DFT results

PBEsol gives trigonal Pt3Ir2Co5 (P3m1, no. 156) a DOS within ~0.2 eV of EF of 1.183 states/eV per atom, a spin polarization ratio near the Fermi energy of -20.06 % and a highest spin magnetic moment among all atomic sites of 1.904 Bohr magnetons. PET-OMat-S (machine-learned potential) predicts that rhombohedral Ca2CoRh3 (R-3m, no. 166) (remark: without LO-TO splitting) has a highest-frequency Γ mode without LO–TO splitting of 245 cm⁻¹. LDA+U predicts that Cs2FeF5 (P4/mmm) (on the lattice of Rb2FeF5) has a magnetization M of 0.00 μB/atom. MACE-MPA-0 (machine-learned potential) gives orthorhombic Zr3Pd3Al2Ga (Amm2, no. 38) (remark: doubtful: it relaxed to a cell whose proportions differ from the given one's by over 8%; without LO-TO splitting) a highest-frequency Γ mode without LO–TO splitting of 284 cm⁻¹. PBEsol gives SrTiO3 (Amm2) a density ρ of 5.145 g/cc, a mean distance to the closest neighbouring atom of 2.071 Å, a lattice parameter a of 3.893 Å, a b of 5.514 Å and a cell parameter along the c axis of 5.518 Å. Measurements on SrTiO3 (Pm-3m) find a density of 5.12 g/cm³ (293 K). r2SCAN+rVV10 predicts that monoclinic C10H4Br2N4S4 (P21/c, no. 14) (at 4 GPa) has a mh* (harmonic average over directions) of 1.018 m₀. PBEsol gives hexagonal LuAgSi (P-62m, no. 189) an E_form of -0.63 eV per atom. PET-OMAD-S (machine-learned potential) predicts that orthorhombic BaSBr (Immm, no. 71) has a volume per atom of 34.1 Å³ per atom. r2SCAN gives tetragonal Y4TiN5 (I4/m, no. 87) a DOS within ~0.2 eV of EF of 0.194 states/eV per atom. vdW-DF-cx gives hexagonal Fe4ZnGaN2 (P-6m2, no. 187) a DOS within ~0.2 eV of EF of 1.030 states/eV per atom, a spin polarization ratio near the Fermi energy of -50.69 % and a highest spin magnetic moment among all atomic sites of 1.467 Bohr magnetons. GW (G₀W₀@r2SCAN) predicts that orthorhombic Li2HgSnS2Se2 (Fmm2, no. 42) has a computed E_gap of 2.31 eV. OFR2 gives Ta2Zn (Fmmm) (+2% uniaxial strain along [010]) a R at 589 nm of 52.95 %, a n(589 nm) of 3.086, an optical constant k at λ = 589 nm of 3.089, a n(193 nm) of 1.444 and an optical constant k at λ = 193 nm of 2.528. SevenNet-l3i5 (machine-learned potential) gives monoclinic V2OF5 (C2, no. 5) (-3.6% biaxial strain in the (001) plane) a volume per atom of 13.1 Å³ per atom. HSE03 gives tetragonal Au6NiBi (P4/mmm, no. 123) (remark: without LO-TO splitting) a highest-frequency Γ mode without LO–TO splitting of 153 cm⁻¹. LDA predicts that hexagonal CaIn2Bi2 (P63/mmc, no. 194) has a computed E_gap of 0.00 eV. HSEsol gives tetragonal iron antimonate (I41md, no. 109) (spins ferromagnetic) a computed E_gap of 1.91 eV. r2SCAN gives Ge7Sn (P-43m) a density ρ of 5.352 g/cc, a mean distance to the closest neighbouring atom of 2.496 Å, a lattice parameter a of 5.795 Å and an average nearest-neighbor distance at the 4-coordinate Sn site of 2.593 Å. HISS gives Li14Mn2O9 (P-3) (+3% biaxial strain in the (0001) plane, other dimensions held) a magnetization M of 0.40 μB/atom. LDA predicts that trigonal Pt2Ge3 (P-3m1, no. 164) has a DOS within ~0.2 eV of EF of 0.470 states/eV per atom. optB88-vdW gives monoclinic MnSnS3 (P21/m, no. 11) (spins ferromagnetic) a magnetization M of 0.81 μB/atom. r2SCAN gives orthorhombic IrIn2 (Fddd, no. 70) (-3% biaxial strain in the (001) plane) a lattice parameter a of 5.199 Å, a b of 9.599 Å, a cell parameter along the c axis of 18.52 Å, a density ρ of 12.13 g/cc, a mean distance to the closest neighbouring atom of 2.715 Å and a minimum first-shell distance around In of 2.697 Å. PET-OMat-S (machine-learned potential) predicts that KHfCl3 (P63/mmc) has an E_form of -1.64 eV per atom. r2SCAN+D3(BJ) predicts that trigonal Ta2SnS4Se2 (P3m1, no. 156) has a DOS within ~0.2 eV of EF of 0.642 states/eV per atom. HSE06 predicts that hexagonal Hf6CoSe2 (P-62m, no. 189) (remark: without LO-TO splitting) has a highest-frequency Γ mode without LO–TO splitting of 226 cm⁻¹. PBEsol gives orthorhombic Mn2C (Pnnm, no. 58) (+0.8% uniaxial strain along [010]) a lattice parameter a of 4.336 Å, a b of 4.649 Å, a cell parameter along the c axis of 2.787 Å, a density ρ of 7.206 g/cc, a mean distance to the closest neighbouring atom of 1.914 Å and a minimum first-shell distance around C of 1.914 Å. HSE03 predicts that tetragonal AgAlHfSe4 (I-4, no. 82) has a computed E_gap of 2.46 eV. HSE06 gives magnesium metasilicate post-perovskite (Cmcm, no. 63) (+2.4% uniaxial strain along [100], other dimensions held) (remark: doubtful) a mh* (harmonic average over directions) of 1.167 m₀. HSE06 predicts that trigonal Sb2B2P3As (P3m1, no. 156) (on the lattice of Al2B2P3As) has a computed E_gap of 0.00 eV. LDA predicts that cubic RuNiPtGa (F-43m, no. 216) (on the lattice of RuNiPtAl) has a DOS within ~0.2 eV of EF of 1.448 states/eV per atom, an avg. Fermi velocity vF of 1.655 10⁵ m/s and a highest spin magnetic moment among all atomic sites of 0.000 Bohr magnetons. HSE06 gives orthorhombic CrRh2 (Pnma, no. 62) a volume per atom of 12.7 Å³ per atom. HSE06 gives rhombohedral Sn7Se5Te2 (R-3m, no. 166) a computed E_gap of 0.00 eV. TM predicts that trigonal Na2CeN2 (P-3m1, no. 164) (remark: doubtful: the cell isn't fully relaxed) has a mh* (harmonic average over directions) of 1.374 m₀.